Calculated properties

According to PBEsol+SOC, WMoIrCu [Pmmm] has a near-Fermi-level density of states (DOS, window half-width ≈ 0.2 eV) of 0.887 states/eV per atom.